First-principles data

When hexagonal wurtzite AlN containing scandium on 50% of cation sites, arranged as whole columns along [0001] (free of stress, Al24Sc24N48 per cell, coherent 180° polarization switching through the hexagonal layered form) is calculated with r2SCAN (remark: not checked against measurements), the ΔEsw (switching barrier) is 50.1 meV per formula unit and the energy difference between the reversed and initial states at fixed dopant positions is -0.1 meV per formula unit.
We ran transition-state theory on HSE06-D3(BJ)//r2SCAN+rVV10 on the reaction [C6H6N]* + MoCl5 → Cl* + [C6H6N]MoCl4 at a full inhibitor layer of aniline (bound by aniline + OH* → C6H6N* + H2O; 2.7 per nm²), less one molecule per cell, on amorphous MoO3 surface bearing 4.1 OH groups per square nanometer, a model of the native oxide on Mo metal (at a gas pressure of 10 Pa, in a 1.46 nm² simulation cell) (remark: not checked against measurements; a structure isn't fully relaxed; an inhibitor lifts off the surface, over an unknown barrier; from a constrained structure, not a true saddle; its electronic state is in doubt; one patch of a glass that a learned potential made; with estimated vibrations) and found that its Arrhenius Ea of the reaction from the adsorbed state at 400 °C is 1.01 eV, its log10 k_fwd (k_fwd in s⁻¹, adsorbed reactant) at 400 °C is 5.7 and its log10 of the probability of reaction per gas-surface collision at 400 °C is 0.0.